{"compound": "amorphous SiO2 with 4.1 OH per nm²", "system": "band of the Si-Cl stretch of Cl bonded to Si (one mode per cell) at the reacting site after the step O-H* + SiMe3Cl → O-SiMe2Cl* + CH4, 1.5 nm² cell", "method": "DFT-PBEsol", "remark": "not checked against measurements; one small patch, and a learned potential made the glass; the product may have lower forms; less sure, as it couples to atoms that were held; rough, from few k-points", "per-cell infrared absorption intensity summed over x and y in the surface plane [km/mol]": 99}